When stannite Cu2CdSnS4 (I-42m, no. 121) is calculated with PET-OMat-S+D3(BJ) (machine-learned potential), the minimum optical phonon frequency ω_min at the Γ point (imaginary modes negative) is 51.76 cm^-1.
When Bi2Te3 (R-3m, no. 166) (+2.4% biaxial strain in the (0001) plane) is calculated with PBE+D3(BJ), the minimum optical phonon frequency ω_min at the Γ point (imaginary modes negative) is 41.89 cm^-1.
When In3Ga5N8 (Pm, no. 6) is calculated with GFN1-xTB (tight binding), the minimum optical phonon frequency ω_min at the Γ point (imaginary modes negative) is 71.72 cm^-1.
We ran PET-OMAD-S (machine-learned potential) on Cs2Cd2Cl3I3 (P-4m2, no. 115) and found that its minimum optical phonon frequency ω_min at the Γ point (imaginary modes negative) is -57.23 cm^-1.
We ran PBE on zinc-blende CdSe (F-43m) (-3% uniaxial strain along [001]) and found that its minimum optical phonon frequency ω_min at the Γ point (imaginary modes negative) is 154.8 cm^-1.
We ran WC on cubic perovskite CsPbF3 (-1% biaxial strain in the (001) plane) and found that its minimum optical phonon frequency ω_min at the Γ point (imaginary modes negative) is -88.49 cm^-1.
We ran PBEsol on a two-dimensional crystal of MoS2 (+3% uniaxial strain along a shortest lattice vector) and found that its minimum optical phonon frequency ω_min at the Γ point (imaginary modes negative) is 279.6 cm^-1.
When Sc3GaAlN5 (R3m, no. 160) (on the lattice of Sc3InAlN5) is calculated with PBE, the minimum optical phonon frequency ω_min at the Γ point (imaginary modes negative) is 73.96 cm^-1.